ZnTi4C2Sb (#187) | r2SCAN | mean atomic volume: 14.3 A^3/atom
Cu2Hf (#191) | PET-OMat-S (machine-learned potential) | mean atomic volume: 15.1 A^3/atom
Al5Mo3 (#65) | PBEsol (remark: without LO-TO splitting) | top zone-centre optical mode: 398 cm^-1
AlZnScO4 (#160), ε_[0001] = -1.2%, uniaxial | rVV10 | strain energy per atom: 1.095 meV atom⁻¹ | uniaxial stress (tension positive): -2.571 GPa
Zr2Ta2GeSi (#99) | r2SCAN (remark: without LO-TO splitting) | top zone-centre optical mode: 383 cm^-1
Al2Se2S (#8), lattice fixed to that of Ga2Se2S | HSE06+D3(BJ) | computed minimum vertical band gap: 3.167 eV
Be2SeTe (P-4m2) | r2SCAN | mean atomic volume: 19.9 A^3/atom
YNiHgGe2 (I-4m2), +2.25% biaxial strain in the (001) plane, other dimensions held | HSE06 | lowest zone-center optical phonon frequency (negative if imaginary): 12.37 cm^-1
Au3YP (#99) | WC | DOS within ~0.2 eV of EF: 0.351 states/eV per atom
PbHgS2 (#115) | MS1 | mean atomic volume: 30.9 A^3/atom
antiperovskite AlGd3C, biaxially strained by -3.6% in the (001) plane | HSEsol | magnetic moment per atom: 4.24 μB per atom
Sc2C (#186) | PBEsol | DOS within ~0.2 eV of EF: 0.861 states/eV per atom | free-carrier plasma energy averaged over all directions: 2.183 eV | intraband plasma energy for polarisation parallel to the basal plane: 2.505 eV | ωp ∥ c: 1.321 eV | direction-averaged ρλ: 19.48 10⁻¹⁶ Ω m² | basal-plane ρλ: 15.10 10⁻¹⁶ Ω m²
TcNaRb2O4 (#82) | MACE-MPA-0 (machine-learned potential) | ΔHf: -1.67 eV atom⁻¹
InFe2Nb (#225), biaxially strained by -1% in the (110) plane | HSE06 | mean atomic volume: 13.8 A^3/atom
Ru3Ta2Nb (#65) | SevenNet-l3i5 (machine-learned potential) | ΔHf: -0.27 eV atom⁻¹
ZrSrO3 (#62) | GW (G0W0 from r2SCAN) | computed minimum vertical band gap: 5.544 eV